LDA gives wurtzite GaN alloyed with Mg and Si at 25% and 25% of the cation sites, respectively (zero external stress, random alloy modelled by one Ga24Mg12Si12N48 SQS) (remark: not checked against measurements) a cell length a of 3.139 angstrom and a c of 5.058 angstrom.

RPBE//rev-vdW-DF2 gives the *Al(N(CH3)2)2 + *TiCl4 → *Al(N(CH3)2)2Cl + *TiCl3 step over the Al-terminated γ-TiAl (110) facet (remark: may include the slab's own magnetism; the program warned about an electronic state; close to its periodic image, so may depend on the cell's size; a lower minimum lies just before the saddle) a ΔE‡ from the separately adsorbed reactants of 0.56 eV.

ωB97M-V//ωB97X-D3(BJ) predicts that the gas-phase reaction Mo(CO)6⁻ → Mo(CO)5⁻ + CO (remark: not checked against measurements) has an E_diss at 0 K of 0.09 eV.

r2SCAN gives an O atom (bonded to 2 Ga and 1 Zn; 2.99 Å from the defect) at interstitial H (charge -1; as a hydroxyl; nearest metals Ga at 2.4 Å, Zn at 2.5 Å, Ga at 2.5 Å, Zn at 2.7 Å and Zn at 2.8 Å) in amorphous InGaZnO4 cooled from the melt at 3 K/ps (remark: not checked against measurements; a learned potential made the glass; it may ionize in a larger cell; metals trap two of the electrons, and in HSE06 such forms are almost never as stable as charge +1; includes a lasting rearrangement of the glass; without the cell's charged background, about 0.2 eV higher per unit of positive charge; with the core hole its sign may differ) an O 1s BE shift (initial state only) vs. mean O BE of the defect-free film of -0.04 eV and a change in the atom's initial-state O 1s binding energy on introducing the defect of -0.08 eV.

PBEsol predicts that Al–Sc co-doped polar o-phase Hf0.5Zr0.5O2 (Pca2_1) with Al on 6.25% and Sc on 6.25% of cation sites, compensated by vacancies on 3.12% of O sites (zero pressure, single Hf14Zr14Al2Sc2O62 SQS realization, lowest switching path found with all atoms free to move independently, 32 f.u.) (remark: not checked against measurements; a more distorted form of the stress-free polar phase is lower; its saddle is one of uniform reversal) has a polarization reversal barrier of 42.3 meV per formula unit.

HSE06-D3(BJ)//r²SCAN+rVV10 gives the etch reaction NiCl2(s) + 2 C2H6(g) → Ni(C2H5)2(g) + 2 HCl(g) of periodic bulk crystal of NiCl2 (space group R-3m) (remark: only r2SCAN+rVV10 has a lab check's verdict) an overall energy of reaction per atom etched of 5.94 eV.

PBEsol ΔSCF on r²SCAN+rVV10 geometries gives an O atom (in a molecule with no bond to the surface; bonded to H and C; donating an H bond to O) of intact adsorbed EtCOOH on α-cristobalite SiO2(101) surface with 4.9 single silanol groups per nm² (adsorbate coverage of 0.61 per nm²) (remark: its lab check passed, but had no case like this) an EB(O 1s) (adsorbate-free surface E_vac = 0, calibrated to one experimental line) of 539.29 eV and an O 1s chemical shift referenced to the substrate's own O 1s line of 1.35 eV.

LAK on r²SCAN geometries predicts that an In atom (neighbours O at 2.09, 2.13, 2.17, 2.17 and 2.22 Å; nearest metal In at 3.23 Å; 2.77 Å from the defect) at an O vacancy (charge +2; the missing O was bonded to 3 In; nearest metals In at 2.3 Å, In at 2.4 Å, In at 2.5 Å, In at 2.8 Å and Ga at 3.7 Å) in amorphous In-Ga oxide (In:Ga = 3:1) (remark: such values missed their lab check, which had only other elements; a learned potential made the glass) has a C_Q(¹¹⁵In) of 245 MHz and an asymmetry ηQ of the quadrupole coupling tensor of 0.84.

HSE06 on r²SCAN geometries predicts that a Ga atom (with a share of the trapped electrons; neighbours O at 1.86, 1.90 and 1.91 Å; nearest metal In at 2.60 Å; 3.02 Å from the defect) at an O vacancy holding one H (charge -1; as H on metal; the missing O was bonded to 1 In, 1 Ga and 1 Zn; nearest metals Ga at 1.7 Å, In at 2.1 Å, Zn at 2.5 Å, Ga at 2.9 Å and Ga at 3.1 Å) in amorphous phase of In-Ga-Zn-O with 1:2:1 cation stoichiometry (remark: such values missed their lab check; a learned potential made the glass; it may ionize in a larger cell; metals trap two of the electrons, and in HSE06 such forms are almost never as stable as charge +1; the sign means little, as η is near 1) has a NQCC C_Q for Ga-71 of -15.6 MHz and an asymmetry ηQ of the quadrupole coupling tensor of 0.95.

RPBE ΔSCF on r²SCAN+rVV10 geometries predicts that a Cl atom (in Cl3W; bonded to W; one of 2 alike) of reacted WCl5 (split into Cl3W (on Al and Ru) and 2 × Cl (on Al and Ru)) on clean RuAl(110) (adsorbate coverage of 1.00 per nm²) (remark: its lab check passed, but had no case like this; other products may be lower) has a Cl 2p3/2 core-level binding energy (CLBE, Fermi-level reference, aligned to one measured peak) of 198.79 eV.

HSE06 on r²SCAN+rVV10 geometries gives P21/c HfO2 with 6.25% of the cations replaced by Dy, charge-balanced by O vacancies at 1.56% site concentration (zero external stress, random alloy modelled by one Hf30Dy2O63 SQS) (remark: not checked against measurements) a relative energy with respect to the ferroelectric Pca2_1 phase of -61.5 meV per formula unit.

r²SCAN+rVV10 predicts that a C atom (in C5H5; bonded to H and 2 C, and to Ir of the surface; one of 5 alike) of the adsorbed product of the step RuCp2 → Ru(C5H5)* + C5H5* on Ir(111)-(2×2)-O (θ = 1/4, fcc sites) (adsorbate coverage of 0.98 per nm²) (remark: the product may have lower forms) has a bond length d(C-H) of 1.08 angstrom, a C-C bond length (min) of 1.42 angstrom, a largest bonded C–C distance of 1.49 angstrom, a C–Ir bond length to the surface of 2.22 angstrom and a perpendicular height above the outermost heavy atom of the adsorbate-free substrate of 0.9 angstrom.